Computed values

[r2SCAN+D3(BJ)] 3R-tantalum diselenide, at 2 GPa: volume strain εV = -4.153 %
[BEEF-vdW] trigonal Hf3CrAl2C2 (P3m1), on the lattice of Ti3CrAl2C2: electronic density of states near the Fermi level (within about 0.2 eV) = 0.401 states/eV per atom
[PBEsol] monoclinic IrNi4CuAl4 (Cm), +3% biaxial strain in the (100) plane: unit-cell edge length a = 13.41 angstrom, length of lattice vector b = 3.992 angstrom, length of lattice vector c = 5.179 angstrom, ρ = 8.118 g cm⁻³, mean nearest-neighbor separation = 2.446 angstrom, shortest center-to-vertex distance in the Cu coordination polyhedron = 2.449 angstrom
[SevenNet-l3i5 (machine-learned potential)] hexagonal CaPd3Si2 (P6/mmm): lowest optical-branch frequency at the BZ center (negative for an imaginary mode) = 43.59 1/cm